Simulation summary

r²SCAN predicts that Ba2CN2Cl2 (C2/m) has a min. optical phonon freq. at Γ (imag. as negative) of 66.90 cm⁻¹, a κ_l,avg (300 K) of 3.125 W/m-K and an average lattice thermal conductivity of the isotopically pure crystal at 300 K of 3.144 W/m-K.
PET-MAD-S 1.6 (machine-learned potential) gives YLaMg4 (F-43m, No. 216) ((110) in-plane biaxial strain of -1.5%) a min. optical phonon freq. at Γ (imag. as negative) of 82.69 cm⁻¹.
GGA-PBEsol predicts that AuCd-type PtMo (under biaxial strain of -2.4% in the (010) plane, other dimensions fixed) has a min. optical phonon freq. at Γ (imag. as negative) of 103.7 cm⁻¹.
HSE predicts that Cu3Li (Pm-3m, No. 221) (strained +1.2% in shear between [110] and [001]) has a min. optical phonon freq. at Γ (imag. as negative) of 158.0 cm⁻¹.
HSE predicts that Cs2TeCl2Br4 (I4/mmm) (on the lattice of Rb2TeCl2Br4) has a min. optical phonon freq. at Γ (imag. as negative) of 22.89 cm⁻¹.
r²SCAN predicts that Si4GeC3 (P-43m, No. 215) ((001) in-plane biaxial strain of +0.8%) has a min. optical phonon freq. at Γ (imag. as negative) of 216.0 cm⁻¹.
HSE predicts that ScB3N4 (Pm, No. 6) has a min. optical phonon freq. at Γ (imag. as negative) of 83.93 cm⁻¹.
r²SCAN predicts that BiBa4Te2Br (I4/mmm, No. 139) (fixed Sr4BiTe2Br cell) has a min. optical phonon freq. at Γ (imag. as negative) of 36.73 cm⁻¹.
GGA-PBEsol predicts that Cd5Se3Te2 (Imm2) (-1.6% biaxial strain in the (010) plane) has a min. optical phonon freq. at Γ (imag. as negative) of 29.63 cm⁻¹.
GGA-PBEsol predicts that Zn2Li2CaBa (P-3m1, No. 164) has a min. optical phonon freq. at Γ (imag. as negative) of 55.00 cm⁻¹.
GGA-PBEsol gives MgTi2O4 (Fd-3m) (+2% uniaxial strain along [001]) a min. optical phonon freq. at Γ (imag. as negative) of 168.8 cm⁻¹.
r²SCAN gives AlCu2BSe4 (I-4, No. 82) (+3% strain applied along the [001] axis) a min. optical phonon freq. at Γ (imag. as negative) of 72.29 cm⁻¹.